First-principles data

- Hf2Se3 [P-31c], Hf_i^× center, 40-site supercell: r²SCAN maximum atomic displacement in the host lattice 0.091 Å
- Y5PdAl4 [P4/mmm], C_i^× center, 40-site supercell: r²SCAN maximum atomic displacement in the host lattice 0.159 Å
- VCoSi [R-3m], neutral vanadium self-interstitial, 24-site supercell: r²SCAN maximum atomic displacement in the host lattice 0.137 Å
- Sc6PtBi2 [P31m], Bi_i^× center, 27-site supercell: r²SCAN maximum atomic displacement in the host lattice 1.397 Å
- MoCr4Pt [F-43m], H_i^× center, 24-site supercell: r²SCAN maximum atomic displacement in the host lattice 0.123 Å
- VPdNi4 [F-43m], N_i^× center, 24-site supercell: r²SCAN maximum atomic displacement in the host lattice 0.458 Å
- ScIn2S4 [Imma], Cu_i^× center, 28-site supercell: r²SCAN maximum atomic displacement in the host lattice 2.474 Å
- Pb2AsI [R3m], As_i^× center, 28-site supercell: r²SCAN maximum atomic displacement in the host lattice 1.353 Å
- Pt3TeS3Se2 [P3m1], F_i^× center, 36-site supercell: r2SCAN+D3(BJ) maximum atomic displacement in the host lattice 0.377 Å
- Y4TeSe2 [R-3m], neutral Se interstitial, 28-atom cell: r²SCAN maximum atomic displacement in the host lattice 0.152 Å
- MgZn3W4O16 [P2], Vac_O^× center (site 1 of 8), 24-site supercell: r²SCAN maximum atomic displacement in the host lattice 0.198 Å
- Y5NiPb3 [P63/mcm], Y_Pb^× center, 36-site supercell: r²SCAN maximum atomic displacement in the host lattice 0.471 Å
- HfSnS2Se2 [C2], Vac_S^× center (2-fold site), 24-site supercell: r²SCAN maximum atomic displacement in the host lattice 0.587 Å
- MgFePO5 [P1], H_i^× center, 32-site supercell: r²SCAN maximum atomic displacement in the host lattice 0.192 Å
- AuNiSb [F-43m], B_i^× center, 24-site supercell: r²SCAN maximum atomic displacement in the host lattice 0.727 Å
- SrCa2Pt [Pnma], O_i^× center, 32-site supercell: r²SCAN maximum atomic displacement in the host lattice 0.368 Å
- Pd4NiAlP [P4/mmm], neutral Ni interstitial, 28-atom cell: r²SCAN maximum atomic displacement in the host lattice 0.522 Å
- Hf2Zr2MoC5 [R3m], Hf_Zr^× center (site 1 of 2), 30-site supercell: r²SCAN (remark: doubtful: the cells may differ in a second way, such as a distortion that only some of them made, so their differences needn't come from the stated change) maximum atomic displacement in the host lattice 0.112 Å
- Li3SbNi2O6 [C2/m], neutral Li interstitial, 36-atom cell: r²SCAN maximum atomic displacement in the host lattice 1.725 Å
- Al5NAs4 [Cm], Vac_Al^× center (site 5 of 5), 50-site supercell: r²SCAN maximum atomic displacement in the host lattice 1.055 Å
- Sr3Ta4O12 [Im-3], neutral O interstitial, 38-atom cell: r²SCAN maximum atomic displacement in the host lattice 0.888 Å
- Sc3Au2CuZn3 [P31m], neutral H interstitial, 27-atom cell: r²SCAN maximum atomic displacement in the host lattice 0.151 Å
- CaHf3N4 [P63/mmc], neutral Hf interstitial, 48-atom cell: r²SCAN maximum atomic displacement in the host lattice 1.839 Å
- In2Ga3As5 [Cm], Ga_i^× center, 30-site supercell: r²SCAN maximum atomic displacement in the host lattice 0.236 Å